formula & symmetry & case & method & result \\
\hline
monoclinic Co$_6$PdNi & Pm & -1.5% biaxial strain in the (001) plane & DFT (PBEsol) & longest Co–neighbour distance in the first coordination sphere 2.581 angstrom; (001) out-of-plane strain 0.871 % \\
FeCoPtNi & Pmmm & -1.6% biaxial strain in the (010) plane & DFT (PBEsol) & longest Co–neighbour distance in the first coordination sphere 2.582 angstrom; (010) out-of-plane strain 1.890 % \\